{"compound": "TiNb6Ga", "space_group": "Amm2", "method": "r²SCAN", "length of lattice vector a [Å]": 3.382, "lattice parameter b [Å]": 9.070, "length of lattice vector c [Å]": 9.152}
{"compound": "NbRu2Al", "space_group": "Fm-3m", "system": "Mg substituting for Al, 1 in 8", "method": "r²SCAN", "length of lattice vector a [Å]": 6.163, "doped-site bond distance d_avg, averaged over the 8 nearest neighbours [Å]": 2.696, "volume change per atom [%]": 0.458}
{"compound": "hexagonal diamond elemental silicon", "space_group": "P6_3/mmc", "system": "substitutional Cu, 1 of 72 replaced", "method": "r²SCAN", "length of lattice vector a [Å]": 3.824, "length of lattice vector c [Å]": 6.351, "doped-site bond distance d_avg, averaged over the 4 nearest neighbours [Å]": 2.299, "volume change per atom [%]": -0.326}
{"compound": "Sn3Si5Ge8", "space_group": "I-4", "system": "Sb on the Si site (site 3 of 3), 1 of 10 replaced", "method": "r²SCAN", "length of lattice vector a [Å]": 5.834, "length of lattice vector c [Å]": 22.87, "doped-site bond distance d_avg, averaged over the 4 nearest neighbours [Å]": 2.676, "volume change per atom [%]": 2.307}
{"compound": "Ru5Rh4Pt", "space_group": "Pm", "method": "r²SCAN", "length of lattice vector a [Å]": 2.707, "lattice parameter b [Å]": 4.304, "length of lattice vector c [Å]": 11.90}
{"compound": "palladous bromide (PdBr2)", "space_group": "P4_2/mnm", "method": "rev-vdW-DF2", "length of lattice vector a [Å]": 6.191, "length of lattice vector c [Å]": 3.890}
{"compound": "Be2CuGaS4", "space_group": "I-42m", "system": "Sn on the Ga site, 1 of 4 replaced", "method": "r²SCAN", "length of lattice vector a [Å]": 5.098, "length of lattice vector c [Å]": 10.40, "doped-site bond distance d_avg, averaged over the 4 nearest neighbours [Å]": 2.533, "volume change per atom [%]": 2.667}
{"compound": "Zr3Mn8Al", "space_group": "P3m1", "system": "Ta on the Zr site (next to 12 Mn and 4 Zr), 1 of 9 replaced", "method": "PBEsol", "length of lattice vector a [Å]": 4.789, "length of lattice vector c [Å]": 7.943, "doped-site bond distance d_avg, averaged over the 16 nearest neighbours [Å]": 2.846, "volume change per atom [%]": -0.724}
{"compound": "MgTiPd14", "space_group": "P4/mmm", "method": "r²SCAN", "length of lattice vector a [Å]": 5.535, "length of lattice vector c [Å]": 7.829}
{"compound": "Sn3TeSe8", "system": "freestanding sheet", "method": "r²SCAN", "length of lattice vector a [Å]": 7.731, "thickness between the outermost atoms [Å]": 3.209}
{"compound": "SrMg6Ge2", "space_group": "P4/mmm", "method": "r²SCAN", "length of lattice vector a [Å]": 4.476, "length of lattice vector c [Å]": 10.36}
{"compound": "HfSnS3Te", "space_group": "P3m1", "system": "As on the S site (site 2 of 3), 1 of 12 replaced", "method": "r2SCAN+D3(BJ)", "length of lattice vector a [Å]": 3.734, "length of lattice vector c [Å]": 12.55, "doped-site bond distance d_avg, averaged over the 3 nearest neighbours [Å]": 2.636, "volume change per atom [%]": 0.809}
{"compound": "CrWN2", "space_group": "Cm", "system": "Co on the Cr site, 1 of 8 replaced", "method": "PBEsol", "length of lattice vector a [Å]": 4.925, "lattice parameter b [Å]": 2.870, "length of lattice vector c [Å]": 5.503, "doped-site bond distance d_avg, averaged over the 6 nearest neighbours [Å]": 2.128, "volume change per atom [%]": 0.072}
{"compound": "rhombohedral tetraaluminium tricarbide", "space_group": "R-3m", "system": "Cu on the Al site (site 2 of 2), 1 of 16 replaced", "method": "r²SCAN", "length of lattice vector a [Å]": 3.346, "length of lattice vector c [Å]": 24.76, "doped-site bond distance d_avg, averaged over the 4 nearest neighbours [Å]": 2.181, "volume change per atom [%]": 0.027}
{"compound": "chalcopyrite silver thioaluminate", "method": "HSE06", "length of lattice vector a [Å]": 5.741, "length of lattice vector c [Å]": 10.39, "observed": "a = 5.707, c = 10.28 Å (chalcopyrite, 298 K)"}
{"compound": "Ba3SrNb2O9", "space_group": "P-3m1", "system": "C on the O site (6-fold site), 1 of 18 replaced", "method": "r²SCAN", "length of lattice vector a [Å]": 6.004, "length of lattice vector c [Å]": 7.601, "doped-site bond distance d_avg, averaged over the 2 nearest neighbours [Å]": 2.311, "volume change per atom [%]": 1.376}